First-principles data

hafnon (HfSiO$_4$), Si$_\text{Hf}$–P$_\text{Si}$, charge -1, atom: Si with 3 O at 1.85 to 2.03 Å, part of the defect by r2SCAN ΔSCF (remark: such values missed their lab check; the frozen core may make Si's shifts 10 to 20% too large) => Si 2p BE shift vs. pristine crystal -1.53 eV, initial-state component of the silicon 2p XPS chemical shift, referenced to the defect-free host -1.62 eV, ΔE$_B$(Si 2p) due to final-state effects (vs. the pristine host) 0.09 eV
SiO$_2$ on a 4H-SiC(11$\bar{2}$0) substrate, Si atom (bonded to 2 O at 1.62 to 1.63 Å and 2 C at 1.79 to 1.89 Å; 2.4 Å from the defect's centre; 0.1 Å into the amorphous SiO2 from the interface) at N on C's site with added H (charge 0; 2.1 Å into the 4H-SiC from the interface) in a stack by HSE06 ΔSCF (remark: atoms' shifts narrowly missed their lab check; one small model of the interface; the frozen core made Si's shifts 12% too large in test molecules; includes this model's interface dipole) => Si 2p XPS chemical shift from the mean binding energy in the defect-free 4H-SiC interior 0.64 eV
SiO$_2$/Si(001) stack (structure 2), Si atom (bonded to 1 H at 1.50 Å, 2 O at 1.64 Å and 1 Si at 2.28 Å; bonded to the added H; 0.5 Å into the amorphous SiO2 from the interface) at interstitial H (charge 0; spin moment 1 μB; 0.1 Å into the Si from the interface) in a stack by HSE06 ΔSCF (remark: atoms' shifts narrowly missed their lab check; one small model of the interface; the mean of any spin-split line; the frozen core made Si's shifts 12% too large in test molecules; includes this model's interface dipole) => Si 2p BE shift (zero at the mean line inside defect-free Si) 1.86 eV